{"formula": "As3 Cd2 P1 Pb1 Sn1", "sg": "P1", "xc": "LDA", "ΔEf [eV/atom]": -0.02}
{"formula": "Al1 In2 P1 Te3", "sg": "Cm", "xc": "PBEsol", "ΔEf [eV/atom]": -0.29}
{"formula": "Be2Cd2STe3", "sg": "Pmm2", "xc": "r2SCAN", "ΔEf [eV/atom]": -0.53}
{"formula": "In1 O1 Se2 Y1", "sg": "P4/nmm", "xc": "r2SCAN", "ΔEf [eV/atom]": -2.02}
{"formula": "magnesium bismuth nitride Mg6Bi2N", "sg": "Fm-3m", "xc": "r2SCAN", "ΔEf [eV/atom]": -0.36}
{"formula": "cadmium indium oxide Cd2In2O5", "sg": "R3m", "xc": "r2SCAN", "ΔEf [eV/atom]": -1.49}
{"formula": "potassium palladium sulfide K2PdS2", "sg": "Immm", "xc": "r2SCAN+D3(BJ)", "ΔEf [eV/atom]": -1.15}
{"formula": "CuCdGaS3", "sg": "Cm", "xc": "HSE06", "ΔEf [eV/atom]": -0.73}
{"formula": "hafnium magnesium boride HfMgB4", "sg": "P6/mmm", "case": "1/1 superlattice", "xc": "r2SCAN", "ΔEf [eV/atom]": -0.60}
{"formula": "intermetallic Ta4Cr", "sg": "I4/m", "xc": "RPA@r2SCAN", "remark": "doubtful: it includes the strain energy of another functional's geometry", "ΔEf [eV/atom]": 0.02}
{"formula": "intermetallic Sc3CoIrSn", "sg": "I4/mmm", "xc": "SevenNet-0 (machine-learned potential)", "ΔEf [eV/atom]": -0.73}
{"formula": "Ca1 O6 Pb1 Se1", "sg": "P312", "xc": "r2SCAN+rVV10", "ΔEf [eV/atom]": -1.42}
{"formula": "barium strontium lanthanum iodide BaSrLa2I10", "sg": "C2", "xc": "AM05", "ΔEf [eV/atom]": -1.82}
{"formula": "Ba2 Cl1 H3", "sg": "P-3m1", "xc": "RPA@r2SCAN", "ΔEf [eV/atom]": -1.23}
{"formula": "tantalum phosphide Ta2P3", "sg": "P-6m2", "xc": "RPA@r2SCAN", "ΔEf [eV/atom]": -0.69}
{"formula": "lutetium indium gallium nitride LuInGa2N4", "sg": "P3m1", "xc": "r2SCAN", "ΔEf [eV/atom]": -0.69}
{"formula": "intermetallic LaAu2Zn3", "sg": "P6/mmm", "xc": "SevenNet-l3i5 (machine-learned potential)", "ΔEf [eV/atom]": -0.52}
{"formula": "β-Y2NCl3", "sg": "C2/m", "xc": "PET-OMAD-S (machine-learned potential)", "ΔEf [eV/atom]": -2.24}
{"formula": "intermetallic IrAl3", "sg": "P2/c", "xc": "HSE06", "remark": "doubtful: it includes the strain energy of another functional's geometry", "ΔEf [eV/atom]": -0.58}
{"formula": "sodium lithium magnesium iodide NaLiMg2I6", "sg": "Cm", "xc": "PET-MAD-S 1.6 (machine-learned potential)", "ΔEf [eV/atom]": -1.42}
{"formula": "barium zirconium telluride BaZrTe3", "sg": "Cmmm", "xc": "r2SCAN", "ΔEf [eV/atom]": -1.35}
{"formula": "potassium tin hydride KSnH", "sg": "P21/m", "xc": "r2SCAN", "ΔEf [eV/atom]": -0.27}
{"formula": "intermetallic CaLaPdZn", "sg": "F-43m", "xc": "LDA", "ΔEf [eV/atom]": -0.48}
{"formula": "CdSnGe2P4", "sg": "I-4", "xc": "HSE06", "remark": "doubtful: it includes the strain energy of another functional's geometry", "ΔEf [eV/atom]": 0.08}